We ran HSE06 hybrid DFT on Be on Si's site next to vanadium (V, which isn't a vacancy) on Si's site in 4H-SiC [P63mc] (in its lowest form at each charge) (remark: not checked against measurements) and found that its lowest principal value of the elastic dipole (positive if it expands the crystal) (charge -1, Fermi level at the valence band top) is -1.3 eV, its middle principal value of the elastic dipole (positive if it expands the crystal) (charge -1, Fermi level at the valence band top) is 1.3 eV and its highest principal value of the elastic dipole (positive if it expands the crystal) (charge -1, Fermi level at the valence band top) is 3.3 eV. When the complex formed by a F interstitial defect and Hf-site Nb in baddeleyite-type hafnium(IV) oxide (global-minimum configuration found for each charge state) is calculated with HSE06 hybrid DFT (remark: not checked against measurements), the lowest principal value of the elastic dipole (positive if it expands the crystal) (charge 0) is -6.2 eV, the middle principal value of the elastic dipole (positive if it expands the crystal) (charge 0) is -0.4 eV and the highest principal value of the elastic dipole (positive if it expands the crystal) (charge 0) is 2.7 eV.